Computed values

Task: estimate the DFT-r2SCAN result for MgCd3Pb2O8 (space group R-3m).
Answer: ΔH$_f$ -1.35 eV atom⁻¹

Task: estimate the DFT-r2SCAN result for TiWIr6 (space group P4/mmm).
Answer: mean atomic volume 14.4 Å3/atom

Q: What does DFT-PBEsol give for rhombohedral ordered K$_{0.2}$Na$_{0.8}$Br (space group #166)?
A: The calculated smallest direct gap is 4.060 eV.

Q: What does SevenNet-l3i5 (machine-learned potential) give for tetragonal intermetallic LaSc₂Cu (space group P4mm, #99) (using the LaY₂Cu cell parameters) (remark: without LO-TO splitting)?
A: The highest Γ-point phonon frequency is 171 cm^-1.

Q: What does DFT-PBEsol give for CaCdGe (space group P4/nmm)?
A: The density of electronic states g(E) within roughly 0.2 eV on either side of the Fermi level is 0.213 states/eV per atom, the polycrystalline shear modulus in the Voigt-Reuss-Hill approximation is 32.77 GPa, the Young's modulus (Voigt–Reuss–Hill average) is 81.80 GPa, the single-crystal elastic constant C11 is 106.3 GPa, the single-crystal elastic constant C12 is 21.73 GPa and the single-crystal elastic constant C13 is 32.55 GPa.

Task: estimate the SevenNet-l3i5 (machine-learned potential) result for YScAu (space group I4mm).
Answer: polycrystalline shear modulus in the Voigt-Reuss-Hill approximation 18.36 GPa, Young's modulus (Voigt–Reuss–Hill average) 49.32 GPa, single-crystal elastic constant C11 84.20 GPa, single-crystal elastic constant C12 49.46 GPa, single-crystal elastic constant C13 41.87 GPa and single-crystal elastic constant C33 54.37 GPa

Q: What does DFT-HSE06 give for tetragonal InNb$_5$ (space group #123) (+2.4% biaxial strain in the (001) plane)?
A: The density of electronic states g(E) within roughly 0.2 eV on either side of the Fermi level is 0.629 states/eV per atom, the strain-induced change in total energy is 18.66 meV per atom and the avg. in-plane stress (+ = tension) is 6.497 GPa.

Q: What does DFT-r2SCAN give for Cu3Au-type HfPt$_3$?
A: The density of electronic states g(E) within roughly 0.2 eV on either side of the Fermi level is 0.059 states/eV per atom, the Drude ħω_p (rms average over x, y and z) is 2.310 eV and the directionally averaged resistivity–mean free path product is 81.09 10⁻¹⁶ Ω m².

Q: What does DFT-PBEsol give for tetragonal HgK$_2$Se$_4$Sn (space group #121) (+3% biaxial strain in the (001) plane)?
A: The strain-induced change in total energy is 6.968 meV per atom and the avg. in-plane stress (+ = tension) is 1.253 GPa.

Q: What does DFT-PBEsol give for monoclinic AsCa$_2$Mn$_2$P$_3$Rh$_2$ (space group #5) (remark: doubtful: it relaxed to a cell whose proportions differ from the given one's by over 8%)?
A: The density of electronic states g(E) within roughly 0.4 eV on either side of the Fermi level is 0.529 states/eV per atom, the polycrystalline shear modulus in the Voigt-Reuss-Hill approximation is 77.27 GPa, the Young's modulus (Voigt–Reuss–Hill average) is 187.8 GPa, the frequency of the highest optical mode at Γ in the computed cell is 430.1 cm^-1, the excess enthalpy over a mechanical mixture of I-4m2 CaMnRhP$_2$ and I-4m2 CaMnRhAs$_2$ is 2.411 meV per atom and the ν$_{VRH}$ is 0.215.

Task: estimate the DFT-r2SCAN result for tetragonal AuLaPdTi$_2$ (space group #107).
Answer: density of electronic states g(E) within roughly 0.2 eV on either side of the Fermi level 1.047 states/eV per atom

Task: estimate the DFT-PBEsol result for monoclinic MgO$_4$Os (space group #13).
Answer: transverse elastic wave velocity in the polycrystal 3.100 km s⁻¹ and elastic Debye temperature θ$_D$ 465.3 K

Q: What does DFT-r2SCAN give for trigonal Pt$_3$Sc$_2$Zn (space group #164)?
A: The density of electronic states g(E) within roughly 0.2 eV on either side of the Fermi level is 0.489 states/eV per atom, the Drude ħω_p (rms average over x, y and z) is 6.222 eV, the ω$_p$ (basal plane) is 6.298 eV, the ω$_p$ ∥ c is 6.066 eV, the directionally averaged resistivity–mean free path product is 9.649 10⁻¹⁶ Ω m² and the bulk resistivity × MFP, basal plane is 9.363 10⁻¹⁶ Ω m².

Q: What does DFT-r2SCAN give for B1 CrN?
A: The unit-cell parameter a is 4.184 Å, the mass per unit volume is 5.986 g/cc, the mean nearest-neighbour distance is 2.092 Å and the avg. distance from Cr to its 6 NNs is 2.092 Å.
When it is measured, a = 4.149 Å (face centred cubic) and the density is 6.1 g/cm³ (NaCl type, X-ray density, X-ray powder diffraction).

Q: What does DD-r2SCANH give for tetragonal Ba$_2$Ca$_2$OSb$_2$ (space group #139)?
A: The calculated bandgap energy is 1.32 eV.

Q: What does RPA@r2SCAN give for tetragonal Al$_2$NiTi (space group #123)?
A: The ΔH$_f$ is -0.52 eV atom⁻¹.

Q: What does DFT-HSE06 give for orthorhombic AlMoV$_2$ (space group #71) (remark: doubtful: it relaxed to a cell whose proportions differ from the given one's by over 8%)?
A: The calculated bandgap energy is 0.00 eV.

Q: What does rVV10 give for monoclinic Hf$_2$S$_5$SeTi (space group #8) (+1.5% uniaxial strain along [100])?
A: The strain-induced change in total energy is 0.465 meV per atom and the uniaxial stress (+ tensile, − compressive) is 0.434 GPa.

Q: What does r2SCAN+rVV10 give for cubic Al$_2$Ru (space group #225)?
A: The density of electronic states g(E) within roughly 0.2 eV on either side of the Fermi level is 0.394 states/eV per atom and the ⟨v$_F$⟩ is 7.953 10⁵ m/s.

Task: estimate the MS0 result for tetragonal Li$_5$PTe (space group #123).
Answer: ΔH$_f$ -0.84 eV atom⁻¹

Q: What does MACE-MPA-0 (machine-learned potential) give for monoclinic Ag$_2$LaSe$_4$Y (space group #10)?
A: The polycrystalline shear modulus in the Voigt-Reuss-Hill approximation is 14.05 GPa, the Young's modulus (Voigt–Reuss–Hill average) is 38.55 GPa, the ν$_{VRH}$ is 0.372, the longitudinal acoustic velocity (polycrystalline average) is 3.345 km s⁻¹, the transverse elastic wave velocity in the polycrystal is 1.512 km s⁻¹ and the elastic Debye temperature θ$_D$ is 172.1 K.

Task: estimate the rMS-RPBEl result for tetragonal Al$_5$In$_2$P$_7$ (space group #119) (remark: doubtful: it includes the strain energy of another functional's geometry).
Answer: ΔH$_f$ -0.52 eV atom⁻¹

Q: What does DFT-PBEsol give for monoclinic Ca$_3$MoO$_6$ (space group #12) (remark: doubtful)?
A: The m$_h$* (harmonic average over directions) is 4.154 m0.

Task: estimate the DFT (LDA) result for monoclinic Hg$_4$Mg$_2$SSe$_4$Te (space group #12) (remark: doubtful: the cell isn't fully relaxed).
Answer: ΔH$_f$ -0.44 eV atom⁻¹

Q: What does DFT-PBEsol give for trigonal AlMo$_2$N$_4$V (space group #156)?
A: The ΔH$_f$ is -0.75 eV atom⁻¹.

Q: What does vdW-DF3-opt2 give for tetragonal N$_4$Ta$_2$VZr (space group #99) (remark: not the ground state; doubtful)?
A: The density of electronic states g(E) within roughly 0.2 eV on either side of the Fermi level is 0.541 states/eV per atom.

Q: What does rVV10 give for Sr2H4SeS3 (space group Cm) (-1% uniaxial strain along [001])?
A: The strain-induced change in total energy is 0.133 meV per atom and the uniaxial stress (+ tensile, − compressive) is -0.185 GPa.

Q: What does DFT-HSE06 give for orthorhombic Co$_2$InZr (space group #71)?
A: The calculated bandgap energy is 0.00 eV.

Q: What does r2SCAN+D4 give for rhombohedral LaLuMgO$_6$Si (space group #146)?
A: The calculated bandgap energy is 5.56 eV.

Q: What does r2SCAN+D3(BJ) give for trigonal Ga$_2$In$_2$S$_3$Se (space group #156) (at 3 GPa)?
A: The calculated bandgap energy is 1.41 eV.

Task: estimate the DD-r2SCANH result for MgBeSn2P2As2 (space group P1) (+3% biaxial strain in the (001) plane, other dimensions held).
Answer: calculated smallest direct gap 1.408 eV

Q: What does DFT-r2SCAN give for orthorhombic CN$_2$VW$_2$ (space group #38)?
A: The density of electronic states g(E) within roughly 0.2 eV on either side of the Fermi level is 0.349 states/eV per atom, the Drude ħω_p (rms average over x, y and z) is 4.345 eV and the directionally averaged resistivity–mean free path product is 12.22 10⁻¹⁶ Ω m².